When aluminum indium oxide (AlInO₃) (P6₃/mmc, No. 194) is calculated with GGA-PBE, the calculated smallest direct gap is 2.454 eV.
We ran DFT-LDA on ordered GeSe₀.₅Te₀.₅ (Cm, No. 8) (remark: doubtful) and found that its hole mass (harmonic mean over directions) is 0.261 m_e.
When Cs₂NaSbCl₆ (P4/mmm, No. 123) is calculated with MACE-MPA-0 (machine-learned potential), the volume is 33 Å³ per atom.
We ran PET-OMat-S (machine-learned potential) on MgZn₃S₂Se₂(11-20) (P3m1, No. 156) (6.0 Å film) and found that its surface energy is 0.3 J/m².
When a neutral In vacancy in InAlN2 (Cm) (under +1% of biaxial strain in the (10-10) plane (on the ordered crystal's own axes), 32-atom cell) is calculated with GGA-PBEsol, the net spin moment of the cell is 3 μB and the largest spin moment on one atom is 0.458 μB.
We ran EAM (force field) on FeCu intermetallic (P4/mmm, No. 123) and found that its volume is 12 Å³ per atom.
When the (010) face of lautite (CuAsS) (5.6 Å film) is calculated with r²SCAN, the surface energy is 0.5 J/m².
When a sheet of BiSbTe3 (R3m) (2 layers) is calculated with PET-OMAD-S+D3(BJ) (machine-learned potential), the cleavage energy is 0.8 J/m².
Experiment gives bulk CdS (P63mc) a band gap of 2.4 eV (bulk). We ran HSE06@PBE on the (11-20) face of greenockite (cadmium sulfide) (10.5 Å film) and found that its calculated band gap is 2.5 eV.
We ran WC on a neutral Ga interstitial in GaF3 (R-3c) (32-atom cell, F-rich) (remark: doubtful: it includes the strain energy of another functional's geometry) and found that its formation energy is 13.8 eV.
We ran GGA-PBE on the (11-20) face of zirconium molybdenum nitride (ZrMoN₂) (P-6m2, No. 187) (9.0 Å film) and found that its work function is 3.7 eV.
When the (11-20) face of calcium indium phosphide (CaIn₂P₂) (P6₃/mmc, No. 194) (4.0 Å film) is calculated with GGA-PBEsol, the electron affinity is 3.5 eV.